Simulation summary

When a Ga atom (neighbours O at 1.90, 1.90, 1.92 and 1.98 Å; H at 1.67 Å; nearest metal Ga at 2.74 Å; 1.67 Å from the defect) at an O vacancy holding two H (charge 0; as two H on metals; the missing O was bonded to 4 Ga; nearest metals Ga at 1.8 Å, Ga at 2.1 Å, Ga at 2.2 Å, Ga at 2.3 Å and Ga at 3.2 Å) in a-Ga2O3 is calculated with HSE06 on r2SCAN geometries (remark: such values missed their lab check; a learned potential made the glass), the ⁷¹Ga quadrupole coupling constant (C_Q) is 12.6 MHz and the quadrupolar asymmetry is 0.49.
We ran r2SCAN meta-GGA on O-vacancy defect in an a-In-Zn-O film composition of In:Zn = 1:3 (atomic) (E_F at CBM, ½O2 as reference state, 153-atom structure no. 1) (remark: a learned potential made the glass; not checked against measurements) and found that its formation energy of the most stable site plus percolation barrier for migration, charge +2 is 2.84 eV.
When the reaction OH* + aniline → NHPh* + H2O (surface group's replacement) on α-phase Al2O3(0001) surface after hydroxylation, with an areal density of bridging OH of 15.3 nm⁻² (1.37 nm² supercell) is calculated with HSE06-D3(BJ)//r2SCAN+rVV10 (remark: not checked against measurements; a higher saddle may lie on the way; a lower path may exist; the product isn't quite the equation's), the E_a from the adsorbed state is 3.00 eV, the energy of the transition state above the separated reactants is 2.21 eV, the reverse barrier height with respect to the products in their adsorbed state is 0.80 eV and the effective energy barrier including the desorption step (largest climb from any state to any later state) is 3.37 eV.
When SiH4 on the hydroxylated (111) surface of cubic bixbyite Y2O3, 3.1 bridging OH nm⁻² (molecular adsorption, coverage 0.52 nm⁻²) is calculated with ωB97M-V//r2SCAN+rVV10 (remark: not checked against measurements), the adsorption energy, defined as E(adsorbate/surface) − E(surface) − E(free adsorbate) is -0.88 eV.